## CaZn3O4 (P3m1, trigonal)
LAK results
electron band mass: 0.27 m_0

## HfZr5C3N3 (Cm, monoclinic)
r2SCAN meta-GGA results
V/N: 12.5 Å³ per atom